PBEsol gives Pca21-phase HfO2 doped with 6.25% Y and 3.12% Ti (cation-site basis) and containing 1.56% compensating O vacancies (O-site basis) (fully relaxed, single Hf29Y2TiO63 SQS) (remark: not checked against measurements) a cell length a of 5.227 angstrom, a unit-cell edge b of 5.038 angstrom and a cell length c of 5.067 angstrom.

r²SCAN-D4/SMD//B3LYP-D4 predicts that Si–N bond cleavage in SiH(NH2)2–NHSiH3 (cluster model of H-rich nitride or polysilazane) by HF with H3O⁺ in aqueous solution (associative mechanism, 3 additional explicit waters, preformed etchant complex at 1 mol/L) (remark: this method missed its lab check) has a G_rel of the reactant complex (RC) at 25 °C, with the infinitely separated reactants set to zero of -27.0 kJ/mol, a relative Gibbs free energy of TS1 (Si-F bond forming and 4 H transfers, 25 °C, separated reactants set to zero) of -18.1 kJ/mol, a G(first intermediate, adduct) − G(separated reactants) at 25 °C of -100.5 kJ/mol, a G(TS2) − ΣG(isolated reactants) for the Si–O bond-forming step at 25 °C of -82.2 kJ/mol, a free energy of intermediate 2 (an adduct) with respect to the isolated reactants at 25 °C of -102.7 kJ/mol and a relative free energy of TS3 (3 H transfers, 25 °C, isolated reactants = 0) of -89.7 kJ/mol.

transition-state theory on optB88-vdW//r²SCAN+rVV10 gives the reaction BuSH → SBu* + H* (by S-H scission; BuSH = butanethiol) on bare Co(0001) (0.84 nm² cell, gas at 10 Pa) (remark: r2SCAN+rVV10 missed its lab check on sticking probabilities) a log10 of the net rate per site in s⁻¹ at 150 °C, ignoring competing reactions of 4.4, a log10 of the net rate per site in s⁻¹ at 250 °C, ignoring competing reactions of 4.4, a log10 of the net rate per site in s⁻¹ at 350 °C, ignoring competing reactions of 4.3 and a log10 of the net rate per site in s⁻¹ at 450 °C, ignoring competing reactions of 4.3.

HSE06 on r²SCAN geometries predicts that an In atom (bonded to 6 O at 2.09 to 2.46 Å) in amorphous InGaO_x (In/Ga = 2/1) (quenched structure 1, no defects) (remark: such values missed their lab check, which had only other elements; a learned potential made the glass) has a QCC C_Q for In-115 of 292 MHz.